DFT results

Formula & Symmetry & Method & Result \\
\hline
Ge3Sn3C2 & Cm, #8 & PET-OMat-S (machine-learned potential) & GH 35.25 GPa; Hill Young's modulus EH 90.88 GPa; Poisson's ratio (Voigt–Reuss–Hill average) 0.289; calculated Vickers hardness (empirical relation) 5.323 GPa; vL (polycrystal) 4.474 km/s; speed of sound (shear waves, polycrystal) 2.437 km/s \\
CdZn4SSe4 & I-4m2, #119 & GW (G₀W₀@HSE06) & theoretical lowest direct bandgap 2.641 eV \\